Task: estimate the r²SCAN+rVV10 result for fcc Pt(111)/hcp Tl(0001), coincidence cell 4.
Answer: work of separation 2.63 J/m², shortest distance across 2.67 Å and contact potential 2.20 eV